{"formula": "clean Si(111) 2×2 surface with Si adatoms", "case": "reaction Si2H6(g) → SiH3* + SiH3* (dissociative adsorption; SiH3 goes to the Si adatom and SiH3 to the Si rest atom) at an adatom and the nearest rest atom (bare Si and bare Si), periodic surface cell, 1.54 nm²", "xc": "r²SCAN+rVV10", "remark": "this method missed its lab check on barriers", "activation barrier (from the adsorbed state) [eV]": 0.47, "transition-state energy (relative to the separated reactants) [eV]": 0.11, "reverse barrier [eV]": 2.27, "overall barrier (largest rise from any state to a later one) [eV]": 0.47}
{"formula": "hydroxylated monoclinic HfO2(-111), with 2.3 terminal OH and 2.3 bridging OH per nm²", "case": "O atom (bonded to H and C, and to Hf of the surface; donating an H bond to O) of intact adsorbed EtOH, coverage 0.76 per nm²", "xc": "r²SCAN on r²SCAN+rVV10 geometries", "Bader charge of O (ground state) [e]": -1.26, "Bader charge of O (with the core hole, counting its charge) [e]": -0.79, "adsorbate's gain of Bader electrons with the core hole (which overstates the charge transfer)": 0.18}